We ran r2SCAN meta-GGA on rhombohedral Sr$_{4}$AuO$_{6}$ (R$\bar{3}$c) and found that its average Sr Bader charge is 1.58 e, its average Au Bader charge is 1.19 e and its average O Bader charge is -1.25 e.